First-principles data

formula & symmetry & case & functional & V/N [Å^3/atom] \\
\hline
Al₄ZrGeS₁₀ & Amm2, no. 38 & ε_biax = +1% in the (100) plane & PET-OMAD-S (machine-learned potential) & 20.7 \\